{"compound": "Ra₂ScPtO₆", "space_group": "Fm3̄m", "system": "Oᵢ⁰, 40-atom cell, from the pure elements", "method": "LDA", "remark": "doubtful: it includes the strain energy of another functional's geometry", "energy of formation [eV]": 2.97}
{"compound": "HfSiC₂(010) slab", "space_group": "Pmc2₁", "system": "6.2 Å film", "method": "HSE", "ionisation energy [eV]": 4.37}
{"compound": "MgHfPtZn(110) slab", "space_group": "F4̄3m", "system": "6.8 Å film", "method": "r²SCAN", "E_surf [J/m²]": 1.51}
{"compound": "Co₈Cu", "space_group": "I4/mmm", "method": "WC", "DOS within ~0.4 eV of EF [states/eV per atom]": 1.094, "spin polarisation in the vicinity of the Fermi level [%]": -64.97, "largest local magnetic moment (spin contribution) [μB]": 1.607}
{"compound": "Rb₂N₃I", "space_group": "P4/mbm", "system": "Ge_N (5-fold site), 1 in 12", "method": "r2SCAN0", "computed energy separation between the highest filled and lowest empty states [eV]": 1.948, "total spin moment ms of the cell [μB]": 1, "largest local magnetic moment (spin contribution) [μB]": 0.132}
{"compound": "Hf2GeSb", "space_group": "R3m", "system": "Pb substituting for Sb, 1 in 13", "method": "GGA-PBEsol", "substitutional energy [eV]": 1.59}
{"compound": "Ca2Pt6Pd2P", "space_group": "Cm", "system": "Au substituting for Pt (8-fold site), 1 in 18", "method": "GGA-PBEsol", "DOS within ~0.4 eV of EF [states/eV per atom]": 0.486}
{"compound": "RuCrO₄", "space_group": "Cmmm", "method": "mBEEF", "remark": "doubtful", "net magnetic moment μ [μ_B/atom]": 0.04}
{"compound": "SrHOCl", "space_group": "P6₃mc", "system": "Br_Cl, 1 in 8", "method": "GGA-PBEsol", "substitutional energy [eV]": 0.41}
{"compound": "AuCu", "space_group": "Pmma", "method": "r2SCAN+rVV10", "DOS within ~0.4 eV of EF [states/eV per atom]": 0.272}
{"compound": "GeAs2", "system": "neutral Ge-on-As antisite (site 4 of 4) in a sheet, 48-atom cell", "method": "r²SCAN", "ionisation energy [eV]": 5.19}
{"compound": "SbSe", "space_group": "P3̄m1", "system": "S_Se (site 3 of 3), 1 in 24", "method": "rVV10", "substitutional energy [eV]": -0.16}
{"compound": "LaAuAs", "system": "(11-20) film, about 9 Å thick (on the ordered crystal's own axes), with Cu for the outermost Au", "method": "WC", "computed electronic band gap [eV]": 0.00}
{"compound": "Y₅Ru₄Ni(101) slab", "space_group": "P4/mmm", "system": "6.6 Å film", "method": "LDA", "E_vac − EF [eV]": 3.08}
{"compound": "BaSrZn2", "space_group": "P4/mmm", "method": "SOGGA11", "DOS within ~0.4 eV of EF [states/eV per atom]": 0.799}
{"compound": "InAlSb₂", "space_group": "R3m", "system": "Zn_Al (site 2 of 2), 1 in 8", "method": "r²SCAN", "a-axis lattice constant [angstrom]": 4.482, "cell length c [angstrom]": 44.26, "average nearest-neighbor distance at the 4-coordinate dopant site [angstrom]": 2.662, "change in cell volume per atom [%]": -0.486}